DFT results

crystal, symmetry, theory, energy relative to the Pnna structure [meV/atom]
WGeO4, P213, r2SCAN+rVV10, 75.24